Simulation summary

VGeP [P4/nmm], on the lattice of TaGeP | WC | near-Fermi-level density of states (DOS, window half-width ≈ 0.2 eV) 0.384 states/eV per atom